Calculated properties

## amorphous In-Ga-O with In:Ga = 3:1, O atom (bonded to 4 In at 2.10 to 2.46 Å), defect-free, quenched sample 5
r2SCAN results
remark: such values missed their lab check; a learned potential made the glass
¹⁷O quadrupole coupling constant (C_Q): -2.13 MHz
electric field gradient asymmetry parameter: 0.58

## amorphous In-Ga-O with In:Ga = 1:1, O atom (bonded to 2 In and 1 Ga at 1.85 to 2.16 Å), defect-free, quenched sample 7
r2SCAN results
remark: such values missed their lab check; a learned potential made the glass
¹⁷O quadrupole coupling constant (C_Q): 5.70 MHz
electric field gradient asymmetry parameter: 0.07

## amorphous In-Ga-O with In:Ga = 1:2, O atom (bonded to 1 In and 2 Ga at 1.84 to 2.09 Å), defect-free, quenched sample 4
HSE06 on r2SCAN geometries results
remark: such values missed their lab check; a learned potential made the glass
¹⁷O quadrupole coupling constant (C_Q): 5.11 MHz

## In-Ga-Zn oxide (amorphous, 3:2:1 metal atomic ratio), O atom (bonded to 3 In; 2.06 Å from the defect) at interstitial H (charge -1; as a hydroxyl; nearest metals Ga at 2.3 Å, Ga at 2.6 Å, Zn at 2.6 Å, Ga at 2.7 Å and In at 2.9 Å)
r2SCAN results
remark: such values missed their lab check; a learned potential made the glass; it may ionize in a larger cell; metals trap two of the electrons, and in HSE06 such forms are almost never as stable as charge +1
¹⁷O quadrupole coupling constant (C_Q): 4.47 MHz
electric field gradient asymmetry parameter: 0.52